DFT results

Crystal & System & Theory & Remark & Result \\
\hline
amorphous SiO2 with 4.1 OH per nm² & reaction O-H* + HfCpCl3 → O-Hf(C5H5)Cl2* + HCl (HfCpCl3 = trichloro(cyclopentadienyl)hafnium) at a full inhibitor layer of bis(dimethylamino)dimethylsilane (bound by SiMe2(NMe2)2 + H* → SiC4H12N* + C2H7N; 2.1 per nm²), 1.45 nm² cell & optB88-vdW//r2SCAN+rVV10 & not checked against measurements; one patch of a glass that a learned potential made; the slab has a lower form & energy of the transition state with respect to the separated reactants 0.18 eV; energy barrier with respect to the adsorbed state 1.18 eV; change in transition-state energy due to the inhibitor (inhibited − uninhibited, most favorable site on each) 0.72 eV; energy of the adsorbed products relative to the separated reactants 0.15 eV; reaction energy to the fully separated products, referenced to the separated reactants 0.29 eV \\
bare Ru(0001) surface & reaction Ru(tmm)(CO)3 → Ru(tmm)(CO)2* + CO* (Ru(tmm)(CO)3 = tricarbonyl(trimethylenemethane)ruthenium) at a full inhibitor layer of benzotriazole (bound by benzotriazole → C6H5N3*; 1.9 per nm²), less one molecule per cell,, 1.57 nm² cell & rev-vdW-DF2//r2SCAN+rVV10 & not checked against measurements & energy of the transition state with respect to the separated reactants -3.15 eV; change in transition-state energy due to the inhibitor (inhibited − uninhibited, most favorable site on each) 0.19 eV; energy of the adsorbed products relative to the separated reactants -3.35 eV \\
a-HfO$_2$ with a surface OH coverage of 6.7 per nm² & reaction MoO2Cl2 → MoO2Cl* + Cl* at a full inhibitor layer of 3-hexyne (bound by hexyne + H* → C6H11*; 2.5 per nm²), 1.19 nm² cell & rev-vdW-DF2//r2SCAN+rVV10 & not checked against measurements; from a constrained structure, not a true saddle; one patch of a glass that a learned potential made; the true top may be higher & energy of the transition state with respect to the separated reactants -0.20 eV; change in transition-state energy due to the inhibitor (inhibited − uninhibited, most favorable site on each) 1.15 eV \\
bare W(110) surface & reaction MoO2(acac)2 → C10H13MoO6* + H* (by C-H scission; MoO2(acac)2 = bis(acetylacetonato)dioxomolybdenum), 1.48 nm² cell & optB88-vdW//r2SCAN+rVV10 & r2SCAN+rVV10 missed its lab check on barriers; other bonds change too & energy of the transition state with respect to the separated reactants -5.18 eV; greatest barrier out of a local minimum on the reaction path 0.33 eV \\